DFT results

LuScOs4 (#186) by PET-OMat-S (machine-learned potential) → transverse acoustic velocity v_T in polycrystalline form 1.964 km/s, elastic-constant Debye temperature T_D 255.4 K
rock-salt PbSe (Fm-3m), (001) surface, 9.2 Å film by WC → E_vac − E_CBM 3.67 eV [experimental value: PbSe (Fm-3m): electron affinity 4.2 eV]
HfZrGa (#46) by DFT (LDA) (remark: doubtful: it includes the strain energy of another functional's geometry) → E_form -0.45 eV/atom
Y2BiO2 (I4/mmm), (100) surface, 9.7 Å film by rev-vdW-DF2 → work function φ 3.24 eV
In3AlN4 (#6) by DFT-PBEsol → atomic volume 14.3 A^3/atom
(100) BaLa2Cl8 surface (#12), film thickness 12.6 Å by MACE-MPA-0 (machine-learned potential) → surface energy 0.15 J/m^2
(010) SnGeO4 surface (#14), film thickness 9.3 Å by DFT-HSE06 → ionization energy 9.36 eV
(101) theta-Al2Cu surface, film thickness 11.3 Å by DFT (LDA) → electronic DOS in a window of about ±0.2 eV centered on the Fermi energy 0.380 states/eV per atom
(100) CdZnO2 surface (#31), film thickness 8.5 Å by DFT-PBEsol → nearest-neighbor distance averaged over all atoms 1.979 Å, film thickness (nucleus to nucleus) 7.116 Å, minimum distance between any two atoms 1.876 Å
Hf3TiN4 (#221), Nb-on-Ti substitution (NbTi), substituted fraction x = 1/4 by LAK (remark: doubtful) → electronic DOS in a window of about ±0.4 eV centered on the Fermi energy 0.346 states/eV per atom
Ti6NbN7 (#166), C-on-N substitution (CN) (site 1 of 4), 14.3% C doping by vdW-DF-cx → electronic DOS in a window of about ±0.4 eV centered on the Fermi energy 0.415 states/eV per atom
Cd2AsBr (#156), Sb-on-Cd substitution (SbCd) (4-fold site), substituted fraction x = 1/18 by DFT-PBE (remark: doubtful: it includes the strain energy of another functional's geometry) → energy of substitution 1.15 eV
(001) ZrTiO4 surface (#4), film thickness 10.3 Å by revTPSS (remark: doubtful: it includes the strain energy of another functional's geometry) → surface energy 2.27 J/m^2
YScAl4N6 (Cm), neutral Al vacancy (site 2 of 2), 36-atom cell, from the pure elements by DFT-PBEsol → formation energy E_f 9.15 eV
(0001) RuCo2 surface (#164), film thickness 6.1 Å by DFT (LDA) (remark: not the ground state; doubtful: it includes the strain energy of another functional's geometry) → surface energy 2.90 J/m^2
GaAl5N6 (#157), neutral missing N atom (VN) (site 1 of 3), cell size N_atoms = 36 by DFT-PBE → cell spin magnetic moment 0.999 Bohr magnetons, largest atomic spin magnetic moment 0.043 Bohr magnetons